{"formula": "hafnium titanium vanadium nitride Hf4TiV2N7", "sg": "R3m, rhombohedral", "case": "Nb_{Hf} (site 4 of 4), x_Nb = 25%", "xc": "PBEsol+DMFT", "remark": "not the ground state", "long-time d-shell moment in the paramagnet (maximum over sites) [Bohr magnetons]": 1.900, "largest instantaneous d-electron local moment [Bohr magnetons]": 2.405}
{"formula": "intermetallic WMoRu5Ir", "sg": "Amm2, orthorhombic", "xc": "BEEF-vdW", "average DOS within approximately ±0.4 eV of the Fermi level [states/eV per atom]": 0.886}
{"formula": "HfCrFeAl", "sg": "F-43m", "xc": "PBEsol+SOC", "magnetic moment per atom [μB/atom]": 0.7}
{"formula": "In8P3Sb5", "sg": "Cm, monoclinic", "case": "Zn_{In} (site 5 of 8), on 1 of 24 sublattice sites", "xc": "DFT-PBEsol", "calculated occupied-unoccupied gap [eV]": 0.000}
{"formula": "vanadium ruthenium nickel silicide V3RuNi3Si5", "sg": "R3m, rhombohedral", "case": "Ta_{V} (site 2 of 3), on 1 of 9 sublattice sites", "xc": "DFT (r2SCAN)", "average DOS within approximately ±0.4 eV of the Fermi level [states/eV per atom]": 0.449, "spin polarization P close to the Fermi level [%]": 5.50, "net μ_spin per cell [Bohr magnetons]": 6.28, "largest atomic spin magnetic moment [Bohr magnetons]": 1.005}
{"formula": "intermetallic Y8Ti(100) surface", "sg": "I4/mmm, tetragonal", "case": "film thickness 10.4 Å", "xc": "DFT-PBEsol", "surface formation energy [J/m²]": 1.2}
{"formula": "Hf2Ti4PdSb", "sg": "Pm", "xc": "PET-OMat-S (machine-learned potential)", "average volume per atom [Å^3/atom]": 18}
{"formula": "La2Ni4Sb2CN", "sg": "C2/m, monoclinic", "xc": "r2SCAN+rVV10", "average volume per atom [Å^3/atom]": 16}
{"formula": "Ca4SmB3O10", "sg": "Cm, monoclinic", "case": "Sr_{Ca} (site 1 of 2), on 1 of 8 sublattice sites", "xc": "DFT (r2SCAN)", "net μ_spin per cell [Bohr magnetons]": 10}
{"formula": "intermetallic Ag12Zn3Al", "sg": "P4/mmm, tetragonal", "case": "neutral C_{i}, 32-atom host supercell", "xc": "DFT (r2SCAN)", "average DOS within approximately ±0.4 eV of the Fermi level [states/eV per atom]": 0.263}
{"formula": "rubidium arsenide Rb2As3", "sg": "Fmmm, orthorhombic", "case": "neutral As_{i}, As-rich environment, 30 atoms per supercell", "xc": "mBEEF", "remark": "doubtful: it includes the strain energy of another functional's geometry", "formation energy [eV]": 1.3}
{"formula": "ZrMo2Se4Te2", "case": "sheet", "xc": "DFT-PBEsol", "average DOS within approximately ±0.4 eV of the Fermi level [states/eV per atom]": 0.454}
{"formula": "zirconium rhodium germanide ZrRhGe", "sg": "Pnma, orthorhombic", "case": "(010)-oriented surface, film thickness 6.0 Å", "xc": "DFT (r2SCAN)", "remark": "doubtful: the cells may differ in a second way, such as a distortion that only some of them made, so their differences needn't come from the stated change", "surface formation energy [J/m²]": 2.1}
{"formula": "In2Ga2Se3Te", "case": "neutral Se vacancy (site 2 of 3) in a sheet, 32-atom cell, from the pure elements", "xc": "PET-MAD-S 1.6 (machine-learned potential)", "formation energy [eV]": 2.3}
{"formula": "Ca2CuF8", "sg": "C2/m", "case": "(100) surface, 8.9 Å film", "xc": "DFT-PBEsol", "magnetic moment per atom [μB/atom]": 0.1}
{"formula": "FePt2Zn", "sg": "P4/mmm", "case": "Mn substituting for Fe, 1 in 8", "xc": "DFT (r2SCAN)", "lattice constant a [angstrom]": 2.805, "c-axis lattice parameter [angstrom]": 7.167, "mean dopant–neighbour distance over the 12 closest atoms [angstrom]": 2.740, "atomic volume change ΔΩ/Ω0 [%]": 0.466}